formula & symmetry & system & functional & remark & ¹¹⁵In hyperfine A-tensor eigenvalue with the smallest absolute value [MHz] & intermediate-magnitude principal value of the ¹¹⁵In hyperfine tensor [MHz] & ¹¹⁵In hyperfine A-tensor eigenvalue with the largest absolute value [MHz] \\
\hline
bixbyite In2O3 & Ia-3 & Ti on In's site next to interstitial O, charge 0, spin 1/2, on the In site with 6 O at a mean 2.19 Å, about C1 symmetry, nucleus: In with 6 O at 2.13 to 2.25 Å, 3.03 Å from the atom with the most spin & DFT-HSE06 & this charge is never the stable one; the isotropic part lacks core polarization & -44.1 & -44.4 & -48.6 \\
InGaZnO4 & P2/m & Cr on Ga's site, Ga and Zn ordered in rows, charge 0, spin 3/2, about Cs symmetry, nucleus: In with 6 O at 2.16 to 2.25 Å, 3.67 Å from the atom with the most spin & DFT-HSE06 & the isotropic part lacks core polarization & 10.4 & 10.5 & 12.8 \\
zinc-blende InP & F-43m & vacancy of P, charge +2, spin 1/2, about C3v symmetry, nucleus: In with 3 P at 2.51 Å, 4.64 Å from the atom with the most spin & DFT-HSE06 & this charge is never the stable one; the isotropic part lacks core polarization & 25.0 & 25.0 & 125 \\